First-principles data

## wurtzite AlN [No. 186], +1% equibiaxial strain in (10-10)
PW91 results
harmonic average of the effective mass of holes over crystal directions: 0.710 m_0
E_strained − E_unstrained: 2.454 meV per atom
average in-plane stress (tensile positive): 3.899 GPa

## Nb3MoS8 [No. 8], +2.4% equibiaxial strain in (100)
PBE+D3(BJ) results
d_max from Nb to its first coordination shell: 2.503 Å
strain component in the direction normal to (100): -0.910 %

## NbSiC2 [No. 186]
DFT (LDA) results
density of states within about 0.4 eV of the Fermi energy: 0.412 states/eV per atom

## tetragonal SrRuO3 [No. 140]
DFT (r2SCAN) results
a: 5.525 Å
c: 7.986 Å
ρ_calc: 6.449 g/cm³
average nearest-neighbour interatomic distance: 2.102 Å
shortest Ru–X distance (X in the first shell): 1.983 Å
d_max from Ru to its first coordination shell: 1.997 Å
expt.: SrRuO3 (orthorhombic, Pnma): density = 6.484 g/cm³

## cubic Rb3Bi [No. 225], -0.75% [111] uniaxial strain
DFT-PBE results
E_strained − E_unstrained: 0.175 meV per atom
applied uniaxial stress (σ > 0 for tension): -0.162 GPa

## Ba2InNiO5 [No. 69]
PBE+U results
maximum site-projected spin moment: 1.670 μB

## Gd2FeGa8 [No. 123]
PBE+U results
a: 4.264 Å
c: 11.28 Å

## AgCuBr2 [No. 160], +0.75% [0001] uniaxial strain
DFT-PBE results
avg. transverse strain εT: -0.319 %

## ordered In1.5Ga0.5O3 [No. 146]
SevenNet-l3i5+D3(BJ) (machine-learned potential) results
average volume per atom: 12 Å³/atom

## La2LuScO6 [No. 187]
SevenNet-l3i5 (machine-learned potential) results
lowest q = 0 optical phonon frequency ν_opt (minus sign if imaginary): 67.63 cm^-1

## Fe2OS [No. 187], under 10 GPa pressure
DFT-PBEsol results
density of states within about 0.2 eV of the Fermi energy: 1.062 states/eV per atom
spin polarisation in the vicinity of the Fermi level: -61.79 %
maximum site-projected spin moment: 1.335 μB

## Mg9Eu4Sm7Ni4 [No. 65]
PBE+U results
enthalpy of formation: -0.1 eV/atom